Simulation summary

compound & symmetry & case & measured & functional & remark & mean electron mass [electron masses] \\
\hline
trigonal Al4GaInN6 & No. 156 & P = 7.5 GPa & - & GGA-PBEsol & - & 0.33 \\
zirconium platinum nickel germanide Zr$_4$Pt$_3$NiGe$_4$ & R3m & - & - & GGA-PBEsol & - & 1.25 \\
Al$_3$Ga$_3$P$_2$As$_4$ & P3m1 & +3.38% shear strain between [1-100] and [0001] & - & GGA-PBEsol & doubtful & 0.10 \\
ZrGeSi$_4$N$_8$ & Pm & -1.2% biaxial strain in the (001) plane & - & GGA-PBE & - & 0.82 \\
In$_2$SeS & P-6m2 & - & - & r2SCAN+D4 & - & 0.14 \\
KCsAs$_2$F$_{12}$ & P-1 & - & - & GGA-PBEsol & - & 0.88 \\
hafnium zirconium titanium oxide HfZrTi$_2$O$_8$ & Cmm2 & +0.5% uniaxial strain along [100] & - & GGA-PBEsol & doubtful: the result may have an error that comes from the set-up or the analysis & 1.90 \\
SnGe$_3$Si$_2$N$_8$ & Pm & - & - & WC & - & 0.31 \\
Li8SiGeO8 & Amm2 & +1% uniaxial strain along [010], other dimensions held & - & GGA-PBE & - & 0.65 \\
Janus SnSSe & - & - & - & DFT-LDA & - & 0.28 \\
zinc-blende gallium nitride & F-43m & - & electron mass = 0.15 m_e (zincblende) & PBEsol+SOC & - & 0.14 \\
SnSb$_2$Te$_4$ & - & sheet & - & GGA-PBE & - & 0.10 \\
lanthanum scandium aluminum oxide La$_2$ScAlO$_6$ & C2/m & on the lattice of La2LuAlO6 & - & DFT-LDA & - & 1.01 \\
Sn$_2$GeSiO$_8$ & Pm & +1.5% biaxial strain in the (001) plane, other dimensions held & - & DFT-LDA & - & 0.21 \\
Pb2ZrSnO6 & Fm-3m & - & - & WC & - & 0.28 \\
hafnium zirconium titanium oxide Hf$_2$ZrTiO$_8$ & P-42m & -0.75% uniaxial strain along [100] & - & GGA-PBEsol & doubtful & 1.98 \\
In$_4$SeS$_3$ & P1 & - & - & PBEsol+D3 & - & 0.28 \\
YTaO$_4$ (yttrium tantalate) & P-4m2 & - & - & GGA-PBEsol & doubtful & 0.65 \\
HgCdPBr & Pmm2 & - & - & GGA-PBEsol & - & 0.15 \\
ScB4N5 & R3m & - & - & r²SCAN & - & 2.75 \\
Cs3ZnBr5 & I4/mcm & - & - & r²SCAN & - & 0.41 \\
strontium lead zirconium oxide Sr$_2$PbZr$_3$O$_9$ & P4/mmm & at 4 GPa & - & GGA-PBE & - & 0.85 \\
PbCdSe2 & P3m1 & at 2 GPa & - & LAK & - & 0.38 \\
ZrLaNO$_2$ & Pmma & - & - & mBJ & - & 1.66 \\
kochkarite (Bi$_4$PbTe$_7$) & - & - & electron mass = 0.29 m_e (298 K, effective carrier mass, strongly degenerate n-type, plasma-edge reflectivity) & PBE+D3(BJ) & - & 0.11 \\
SnO2 & P42/nmc & - & SnO2 (P42/mnm): electron mass = 0.3 m_e (density-of-states) & GGA-PBEsol & - & 0.15 \\
HfZrO$_4$ (HZO) & Pc & at 8 GPa & - & GGA-PBEsol & doubtful & 1.56 \\
indium gallium aluminum nitride InGaAlN$_3$ & P3m1 & - & - & GGA-PBEsol & - & 0.13 \\
potassium sodium silver chloride K$_4$NaAgCl$_6$ & Cmmm & +1.12% shear strain between [010] and [001] & - & revPBE+D3(BJ) & - & 0.54 \\
magnesium cadmium zinc selenide Mg$_2$Cd$_4$ZnSe$_7$ & R3m & +3% uniaxial strain along [0001] & - & GGA-PBEsol & - & 0.09 \\
scandium indium nitride ScInN$_2$ & P4/nmm & - & - & GGA-PBE & - & 0.33 \\
ScInO3 & P63/mmc & - & - & mBJ & - & 0.46 \\